1. NiSi (nickel monosilicide) (space group Pnma, orthorhombic), germanium at an interstitial site: RPBE on r2SCAN geometries (remark: not checked against measurements; it pushes an atom of Si off its site) impurity formation energy of Ge with μ_Ge = E<sub>bulk</sub>(Ge) 3.23 eV
2. hydrogenated amorphous silicon carbonitride (SiCN:H) with 21% H (modelled as Si46N32C26H28), one N2 molecule, at one cell's lowest site, centred 2.36 Å from the nearest atom of the undisturbed glass, closest contact N to H 2.20 Å: r2SCAN+rVV10 (remark: not checked against measurements; the glass is a bond-switching model; for the intact gas, which may also react with the glass) dissolution energy (referenced to the free gas, negative if favorable) -0.26 eV, zero-point energy correction to the solution energy 0.03 eV
3. an extra Ag atom in amorphous As2Se3, charge +1, Fermi level at mid-gap, mean over cells' lowest sites: DD-PBE0 on r2SCAN geometries (remark: not checked against measurements; a learned potential made the glass; the guest binds to a flaw of the glass in some cells) incorporation energy relative to an isolated Ag atom -2.45 eV
4. a-Si:H supercell of composition H<sub>12</sub>Si<sub>108</sub> (hydrogen atomic fraction 10%), one HF molecule, at one cell's lowest site, centred 2.64 Å from the nearest atom of the undisturbed glass, closest contact H to Si 2.40 Å: rev-vdW-DF2 on r2SCAN+rVV10 geometries (remark: not checked against measurements; a learned potential made the glass; for the intact gas, which may also react with the glass) dissolution energy (referenced to the free gas, negative if favorable) -0.38 eV